r²SCAN run on AlPt2Pd4La2 (space group No. 12), uniaxial strain ∥ [001]: +3.6%, transverse dimensions constant (remark: doubtful) finished: energy relative to the unstrained structure = 12.27 meV per atom
r2SCAN-L run on Zr6GeSb2 (space group No. 189), P-62m-type order, 42% pairs of dissimilar atoms (remark: doubtful: it includes the strain energy of another functional's geometry) finished: ΔE_f = -0.65 eV atom⁻¹
SevenNet-0 (machine-learned potential) run on NiCoFe2 (space group No. 123), same cell size and shape as Fe2NiPt finished: modulus of rigidity (Hill average) = 20.49 GPa, Young's modulus E in the Hill approximation = 57.76 GPa, elastic stiffness constant C11 = 109.9 GPa, elastic stiffness constant C12 = 107.2 GPa, elastic stiffness constant C13 = 92.90 GPa, elastic stiffness constant C33 = 155.4 GPa
r2SCAN+D3(BJ) run on Ta2PtTe6 (space group No. 2) finished: cell length a = 3.649 angstrom, length of lattice vector b = 8.067 angstrom, unit cell dimension c = 8.799 angstrom, theoretical density = 9.003 g/cm³, average nearest-neighbor distance = 2.721 angstrom, minimum distance from Te to its nearest neighbors = 2.667 angstrom